At the DFT (r2SCAN) level, Heusler SnCo2Sc (remark: without LO-TO splitting) shows a highest-frequency Γ mode without LO–TO splitting of 277 cm-1.
At the DFT (r2SCAN) level, AgY2O4 (space group I4/mmm, No. 139) (remark: has imaginary modes; without LO-TO splitting) shows a highest-frequency Γ mode without LO–TO splitting of 729 cm-1.